Calculated properties

Ag2Ga2Se3S [C2], S vacancy; r2SCAN with HSE06 band edges; (+2/0) transition level above the valence band 0.52 eV; (+2/0) transition level below the conduction band 1.12 eV; (0/-1) acceptor level above the valence band 1.44 eV; (0/-1) acceptor level below the conduction band 0.21 eV
rock-salt lead monoselenide [Fm3̄m, no. 225], (2 1 0) facet, top layer half a plane of PbSe, then PbSe, from the bulk band edges; HSE06; VBM depth below vacuum 4.57 eV
cubic ruthenium diselenide [Pa3̄, no. 205], (1 1 1) facet, top layer 3 Se, then Se, from the bulk band edges; HSE06; VBM depth below vacuum 6.54 eV
monoclinic GaIn₂Cu₃Se₆ [C2, no. 5], point defect F_Se, 4c site (0.23, 0.38, 0.49), most favorable growth conditions for this defect; r2SCAN with HSE06 band edges (remark: further charges may be stable); defect formation enthalpy with the Fermi energy at midgap 1.20 eV